DFT results

PBEsol ΔSCF on r²SCAN geometries run on sapphire (Al₂O₃), interstitial C atom (Cᵢ), charge +2, atom: C with 3 O at 1.42 to 1.51 Å and 1 Al at 1.98 Å, part of the defect (remark: such values missed their lab check; metastable, as the same atoms form a lower defect; less sure, as charge may have moved towards the hole) finished: C 1s core-level shift with respect to C_Al in the +1 charge state = -2.21 eV
r²SCAN ΔSCF on r²SCAN+rVV10 geometries run on bare RuAl(110) surface, C atom (in CH3Si; bonded to 3 H and Si) of reacted SiMeCl3 (split into CH3Si (on Al and Ru) and 3 × Cl (on Al and Ru)), adsorption density 1.00 nm⁻² (remark: not checked against measurements; other products may be lower) finished: core-level C 1s binding-energy shift (relative to C bonded to 3 H and Si in gaseous SiMeCl3, after adding the adsorbate-free surface's work function) = -1.86 eV, initial-state part of the C 1s shift (relative to C bonded to 3 H and Si in gaseous SiMeCl3, after adding the adsorbate-free surface's work function) = 0.30 eV, final-state (screening) part of the C 1s shift (relative to C bonded to 3 H and Si in gaseous SiMeCl3, after adding the adsorbate-free surface's work function) = -2.16 eV
r²SCAN ΔSCF on r²SCAN+rVV10 geometries run on bare (110)-oriented tungsten surface, C atom (in C4H10Ga; bonded to 3 H and C; C-C 1.53 Å) of reacted GaEt3 (split into C4H10Ga (on W) and C2H5 (on W)), adsorption density 0.88 nm⁻² (remark: not checked against measurements; other products may be lower; a charge-transfer final state, so the main line may lie higher) finished: C 1s core-level shift vs. C bonded to 3 H and C in gaseous TEGa (adsorbate-free surface work function added) = -0.77 eV, final-state (screening) part of the C 1s shift (relative to C bonded to 3 H and C in gaseous GaEt3, after adding the adsorbate-free surface's work function) = -1.76 eV
PBEsol ΔSCF on r²SCAN+rVV10 geometries run on α-cristobalite SiO₂(101) surface with 4.9 single silanol groups per nm², C atom (in C7H19HfN2O; bonded to 3 H and N; 3.1 Å above the adsorbate-free surface's top heavy atom) of the adsorbed product of the step O-Hf(NEtMe)3* + MeOH → O-Hf(NEtMe)2(OMe)* + HNEtMe (earlier: Hf(NEtMe)4 binds at O-H and loses NEtMe as HNEtMe), adsorption density 0.61 nm⁻² (remark: not checked against measurements; the product may have lower forms) finished: C 1s BE shift with respect to C attached to 3 H and one N in gas-phase tetrakis(ethylmethylamino)hafnium = 0.36 eV
RPBE ΔSCF on r²SCAN+rVV10 geometries run on bare (110)-oriented molybdenum surface, C atom (bonded to O and 2 C, and to Mo of the surface) of intact adsorbed acetylacetone (enol), adsorption density 0.89 nm⁻² (remark: not checked against measurements) finished: core-level C 1s binding-energy shift (relative to C bonded to O and 2 C in gaseous Hacac, 1.25, 1.43 and 1.50 Å from its heavy neighbours, after adding the adsorbate-free surface's work function) = -2.28 eV
r²SCAN ΔSCF on r²SCAN+rVV10 geometries run on clean Si(100)-p(2×2) surface with asymmetric dimers, C atom (bonded to 3 H and N) of intact adsorbed MeNH2, adsorption density 0.85 nm⁻² (remark: not checked against measurements) finished: core-level C 1s binding-energy shift (relative to C bonded to 3 H and N in gaseous MeNH2) = 0.11 eV, initial-state part of the C 1s shift (relative to C bonded to 3 H and N in gaseous MeNH2) = 2.29 eV, final-state (screening) part of the C 1s shift (relative to C bonded to 3 H and N in gaseous MeNH2) = -2.18 eV
HSE06 ΔSCF on r²SCAN+rVV10 geometries run on β-Si₃N₄ (0001) with surface densities of 6.0 nm⁻² for NH₂ and 6.0 nm⁻² for NH, C atom (in C6H16HfN2; bonded to 3 H and C; one of 2 alike) of the adsorbed product of the step N-H* + N-Hf(NEtMe)3* → (N)2Hf(NEtMe)2* + HNEtMe (earlier: Hf(NEtMe)4 binds at N-H and loses NEtMe as HNEtMe), adsorption density 0.67 nm⁻² (remark: not checked against measurements; the product may have lower forms) finished: C 1s binding energy shift relative to C bonded to 3 H and one C in gas-phase Hf(NEtMe)4 = -1.21 eV
PBEsol ΔSCF on r²SCAN+rVV10 geometries run on bare (0001)-oriented ruthenium surface, C atom (bonded to 2 H, C and S) of intact adsorbed EtSH, adsorption density 0.99 nm⁻² (remark: not checked against measurements; at best metastable, as a reacted form is lower) finished: core-level C 1s binding-energy shift (relative to C bonded to 2 H, C and S in gaseous EtSH, after adding the adsorbate-free surface's work function) = -1.43 eV